When 2H-stannic sulfide (P-3m1) is calculated with PBE+D3(BJ), the formation energy is -0.55 eV per atom. Experiment gives it a formation enthalpy of -167 kJ/mol, or -0.577 eV/atom (298 K). When MgGeSn2O6 (R3) is calculated with MACE-MPA-0 (machine-learned potential), the formation energy is -1.80 eV per atom. When CsRbGe2Cl6 (Pm) is calculated with r2SCAN meta-GGA, the formation energy is -1.51 eV per atom. We ran PBE+D3(BJ) on In2SiGeO7 (Imma) (remark: doubtful: it includes the strain energy of another functional's geometry) and found that its formation energy is -1.97 eV per atom. When Sr4HfZr3O12 (P4/m) is calculated with r2SCAN meta-GGA (remark: doubtful: it includes the strain energy of another functional's geometry), the formation energy is -3.66 eV per atom. We ran PET-OMat-S (machine-learned potential) on AlIn2Ga2P3As2 (Cm) and found that its formation energy is -0.34 eV per atom. When Pt2Ni2Pd (Cm) is calculated with PET-OMat-S (machine-learned potential), the formation energy is -0.04 eV per atom. We ran MACE-MPA-0 (machine-learned potential) on CdCuSeSO8 (Cm) and found that its formation energy is -1.11 eV per atom. When TlMgCl3 (P63/mmc) is calculated with DFT (PBEsol), the formation energy is -1.54 eV per atom. When sulvanite-type copper vanadium selenide is calculated with DFT (PBE), the formation energy is -0.49 eV per atom. We ran SevenNet-0 (machine-learned potential) on La2YAlO6 (P21) and found that its formation energy is -3.43 eV per atom. When ordered Ga0.2Al0.8P (I-4) is calculated with DFT (PBE), the formation energy is -0.59 eV per atom. We ran DFT (PBEsol) on HfTa2NbC4 (C2/m) and found that its formation energy is -0.77 eV per atom. We ran r²SCAN+rVV10 on MoGeSi (Fdd2) (remark: doubtful: it includes the strain energy of another functional's geometry) and found that its formation energy is -0.17 eV per atom. We ran DFT-LDA on α-quartz silicon(IV) oxide (P3221) and found that its formation energy is -3.13 eV per atom. As measured, it has a formation enthalpy of -910.94 kJ/mol (alpha quartz). When ScZr3Si4 (Imm2) is calculated with PET-MAD-S 1.6 (machine-learned potential), the formation energy is -0.96 eV per atom.